Compound, Symmetry, Functional, Result
orthorhombic Cu4InGaAl2S8, Amm2, hybrid DFT (HSE06), E_form -0.81 eV/atom
hexagonal BaSe (barium selenide), P6_3/mmc, DFT-PBEsol, conduction-band effective mass 0.54 m₀